compound & symmetry & case & method & remark & result \\
\hline
wurtzite-phase Al$_{0.67}$Sc$_{0.33}$N (0001) layer between two grounded Si-terminated CoSi$_{2}$ (111) contacts & - & 8 cation planes thick, ordered alloy with zigzag chains of the rarer cation, fluorite-type CoSi2 strained to fit the film, abrupt single-domain model & LDA on r²SCAN+rVV10 geometries & the same calculation in HSE06 missed its lab check; an electrode reconstructed & electron barrier (interface that the polarization points away from) 0.69 eV; electron barrier (interface that the polarization points toward) 0.80 eV; hole barrier (interface that the polarization points away from) 2.10 eV; hole barrier (interface that the polarization points toward) 1.99 eV \\
gaseous MoCl(CO)2 & - & name: dicarbonylchloromolybdenum & r²SCAN-D4//ωB97X-D3(BJ) & not checked against measurements; a ground state's spin is unsure & vertical ionization energy 8.49 eV; adiabatic ionization energy 7.91 eV; vertical electron affinity 2.14 eV; adiabatic electron affinity 2.54 eV \\
bare (100) face of TiN & - & reaction Hhfac → hfac* + H* (by O-H scission, with the H going to the surface's N; Hhfac = hexafluoroacetylacetone (enol)), simulation cell cross-section 1.16 nm² & rev-vdW-DF2//r²SCAN+rVV10 & not checked against measurements & reaction energy (from the separated reactants to the adsorbed products) -2.24 eV \\
brookite TiO2 with 4 Te for Ti in 8 formula units & - & one quasi-random cell, stress-free & HSE06 on r²SCAN+rVV10 geometries & the same calculation in r2SCAN+rVV10 missed its lab check; functionals give different forms of the rutile cell; these methods wrongly put other TiO2 phases below rutile; the brookite cell's phonons weren't tested & energy relative to the rutile phase -201.5 meV per formula unit \\
180° DW on (10-10) in wurtzite-type BN & - & IDB* model of the zigzag inversion domain boundary, ε$_{11}$ = ε$_{22}$ = -2% (3 = polar axis) & PBEsol & not checked against measurements & wall energy 902.2 mJ/m²; change in polarization across the wall 441.7 μC/cm² \\
bare Ru(0001) versus methylated amorphous SiO$_{2}$ (SiOCH model) with 2.8 Si-CH$_{3}$ per nm² and 1.4 OH per nm² & - & initial uptake of tricarbonyl(trimethylenemethane)ruthenium after the inhibitor butylphosphonic acid (100 Pa; a layer with a one-molecule gap in each cell wherever it stays, which leaves SiOCH with none), precursor gas at 10 Pa & transition-state theory on r²SCAN+rVV10 (no better than guessing on published processes) & this method missed its lab check on sticking probabilities; first steps on ideal surfaces, not a film's selectivity; one patch of a glass that a learned potential made; the slab may have a lower form; this approach missed its lab check on selectivity; uptake on Ru(0001) is rough; uptake on SiOCH may be too low & log10 of the uptake rate on Ru(0001) over that on SiOCH (150 °C) -12.3 \\
amorphous In-Ga oxide (In:Ga = 3:1) & - & Ga atom (bonded to 4 O; 3.11 Å from the defect) at an O vacancy (charge 0; the missing O was bonded to 3 In and 1 Ga; nearest metals In at 1.9 Å, In at 2.2 Å, In at 2.5 Å, Ga at 3.1 Å and Ga at 3.5 Å) & r²SCAN & such values missed their lab check; a learned potential made the glass; it may ionize in a larger cell; includes a lasting rearrangement of the glass & quadrupole coupling C_Q of ⁷¹Ga 16.1 MHz; field-gradient asymmetry η 0.80 \\
monoclinic ZnGaInO$_{4}$ & No. 10 & $\mathrm{Sn_{In}}$-$\mathrm{Zn_{Ga}}$ complex, Ga and Zn ordered in rows, charge +1, spin 1/2, on the In site with 6 O at a mean 2.19 Å, about Cs symmetry, nucleus: Zn with 4 O at 1.97 Å, part of the defect, 2.52 Å from the atom with the most spin & HSE06 & the isotropic part lacks core polarization & isotropic ⁶⁷Zn hyperfine coupling a -19.1 MHz; axial ⁶⁷Zn hyperfine coupling b (A∥ = a + 2b) 2.04 MHz \\
the transition state for diffusion of O into the Al/Ni-terminated NiAl(110) surface & - & the most weakly bound atom of an adsorbed layer of 10.0 O atoms/nm² (7 per cell), with the others left on the surface, between its most stable site up to 2.15 Å deep and that 2.15 to 4.3 Å deep & rev-vdW-DF2 & - & largest displacement of a host atom (in the cell, from all its O atoms together) 1.28 Å; strain energy of the host lattice (in the cell, from all its O atoms together) 4.46 eV \\
amorphous SiO$_{2}$ surface bearing 4.1 OH groups per nm² & - & tricarbonyl(1,3-cyclohexadiene)ruthenium adsorbed on a full inhibitor layer of bis(dimethylamino)dimethylsilane (bound by SiMe2(NMe2)2 + H* → SiC4H12N* + C2H7N; 2.1 per nm²), less one molecule per cell,, simulation cell cross-section 1.45 nm² & r²SCAN+rVV10 & one patch of a glass that a learned potential made; the reference layer relaxed to a lower form; the slab has a lower form & shortest distance from the molecule's H to an inhibitor's H 2.08 Å; height of the precursor's Ru above the undisturbed layer's top heavy atom 0.6 Å; net Bader charge of the adsorbed molecule 0.00 e \\
Cl on O's site in amorphous In-Ga-Zn oxide (In:Ga:Zn = 2:3:1) & - & charge +1, as a chloride ion, with Cl bonded to Ga at 2.28 Å, In at 2.43 Å & r²SCAN & a learned potential made the glass & highest harmonic wavenumber of the defect's atoms, with the host held 307 cm-1; Bader charge of that Cl -0.62 e \\
bare W(110) vs. a-HfO$_{2}$ (6.7 OH/nm²) & - & initial uptake of tetrakis(dimethylamido)hafnium after the inhibitor trimethylamine (100 Pa; a layer with a one-molecule gap in each cell wherever it stays), precursor gas at 10 Pa & transition-state theory on rev-vdW-DF2//r²SCAN+rVV10 (no better than guessing on published processes) & this method missed its lab check on sticking probabilities; first steps on ideal surfaces, not a film's selectivity; one patch of a glass that a learned potential made; this approach missed its lab check on selectivity & log10 of the uptake rate on W(110) over that on HfO2 (150 °C) -13.5; log10 of the uptake rate on W(110) over that on HfO2 (250 °C) -13.0; log10 of the uptake rate on W(110) over that on HfO2 (350 °C) -12.4 \\
gaseous ZnMe(OCH2CF3) & - & name: methyl(2,2,2-trifluoroethoxo)zinc & ωB97M-V//ωB97X-D3(BJ) & - & O 2p share of the orbital emptied by vertical ionization 77 %; H 1s share of the orbital emptied by vertical ionization 11 %; C 2p share of the orbital emptied by vertical ionization 5 %; root-mean-square radius of the orbital emptied by vertical ionization 1.4 Å \\
the reaction CH2C(C)CH2* + O* → CH2C(C)CH* + OH* on Ru(10-11) & - & - & optB88-vdW//rev-vdW-DF2 & not checked against measurements & reaction energy (each species adsorbed separately) 0.53 eV \\
SiC & P63mc & basal 90° Shockley partial, 4H polytype, Burgers vector 1/3⟨1-100⟩, line along ⟨11-20⟩, glide plane (0001), core structure: glide set, with the single-period reconstruction, dipole array with cores 19 Å apart & r²SCAN & not checked against measurements & shortest Si-C bond (at the Si core) 1.84 Å; longest Si-C bond (at the Si core) 2.02 Å; Si-Si bond length (at the Si core) 2.39 Å \\
thermal ALD of Rh on Rh(111) from Rh(hfac)(CO)2, then CH3CH2OH & - & doses: 10 Pa for 2 s then 100 Pa for 10 s, with 5 s purges, hfac: hexafluoroacetylacetonate & a mean-field microkinetic model on r²SCAN+rVV10//rev-vdW-DF2 (worse than guessing on published processes) & this model missed its lab check; the model has no sink for the precursor's carbon, so any that stays limits growth; the slab's lower magnetic state isn't used; no growth of Rh, with solid C favoured; that may be false, as this functional puts deposition too far uphill; not yet steady & net Rh growth per cycle (400 °C) 0.0066 atoms/nm² \\
cubic AlRu & No. 221 & $\mathrm{B_{Al}}$ center & PBEsol & not checked against measurements & formation energy relative to that of B's most stable site (extreme Ru-rich limit, where a native defect costs no energy) 0.00 eV; formation energy relative to that of B's most stable site (extreme Al-rich limit, where a native defect costs no energy) 0.54 eV; formation energy relative to that of B's most stable site (chemical potentials midway between their two extremes) 0.00 eV \\
adsorbed CO on Ni(111) & - & - & optB88-vdW//rev-vdW-DF2 & the same calculation in rev-vdW-DF2 missed its lab check on binding energies & harmonic free energy of adsorption at 10 Pa (200 °C) -0.76 eV; harmonic free energy of adsorption at 10 Pa (300 °C) -0.52 eV; harmonic free energy of adsorption at 10 Pa (400 °C) -0.29 eV \\
the gas-phase reaction InH2(SH) → InH + H2S & - & - & PBE0-D3(BJ) & - & magnitude of the transition state's imaginary frequency 1003 cm-1; In-H distance in the transition state (breaking bond) 1.766 Å; In-S distance in the transition state (breaking bond) 2.734 Å; S-H distance in the transition state (forming bond) 1.912 Å \\
gas-phase dissociative ionization e⁻ + ZnMe(OMe) → Zn(OMe) + CH3⁺ + 2 e⁻ & - & - & B2GP-PLYP-D3(BJ)//ωB97X-D3(BJ) & not checked against measurements & thermochemical threshold energy at 0 K 12.93 eV \\
gas-phase ion-pair formation e⁻ + InMe(NMe3) → In(NMe3)⁺ + CH3⁻ + e⁻ & - & - & r²SCAN-D4//ωB97X-D3(BJ) & not checked against measurements & thermochemical threshold energy at 0 K 7.07 eV \\
gaseous Nb(SH)3 & - & name: tris(sulfanyl)niobium & ωB97M-V//ωB97X-D3(BJ) & - & Nb 4d share of the orbital emptied by vertical ionization 80 %; Nb 5s share of the orbital emptied by vertical ionization 11 %; root-mean-square radius of the orbital emptied by vertical ionization 1.4 Å \\
the reaction Cu(CH3N(CH3)CH2C(CH3)O)(dmap)* → Cu(dmap)* + CH3N(CH3)CH2C(CH3)O* on Cu(111) & - & dmap: 1-dimethylamino-2-propoxide & r²SCAN+rVV10//rev-vdW-DF2 & the same calculation in rev-vdW-DF2 missed its lab check; no saddle was found on the path & energy of the proposed path's top above the adsorbed reactant 0.10 eV \\
beta-Si$_{3}$N$_{4}$ & No. 176 & $\mathrm{Pt_{i}}$ center, M$_{tot}$ = 0 μ_B at q = 0, M$_{tot}$ = 1 μ_B at q = -1 & HISS & one charge is never the lowest (negative U) & mass-weighted displacement ΔQ between the charge states (0/-1) 1.70 amu^½ Å; largest displacement of an atom between the charge states (0/-1) 0.17 Å \\